DFT results

[r2SCAN+rVV10 with the gap of HSE06, with independent particles] trigonal BiGeTe3 (space group P-31m): film extinction coefficient at 633 nm = 1.08, n_film(633 nm) = 4.95